- Al3 As2 P1 (P3m1): r2SCAN-L mean electron mass 0.34 m_e